formula & symmetry & case & functional & remark & result \\
\hline
ordered LiSn0.5Ge0.5S2 & Cm & Bi-for-Sn substitution, 1 of 4 replaced & HSE & doubtful: it includes the strain energy of another functional's geometry & substitution energy 1.42 eV \\
β-MoMgO4 & C2/m & Ga-for-Mg substitution (site 2 of 2), dopant: Ga, 25% & GGA-PBEsol & - & net spin moment of the cell 0.985 μB \\
AlFe2 & I41/amd & (001) surface, 16.7 Å thin film & GAM & - & density of states within about 0.2 eV of the Fermi level 0.696 states/eV per atom; spin polarisation near the Fermi level -42.05 %; largest spin moment on one atom 2.655 μB \\
BiNb5 & Cmmm & (100) surface, 4.6 Å thin film & HSE & doubtful: it includes the strain energy of another functional's geometry & surface energy 1.82 J/m2 \\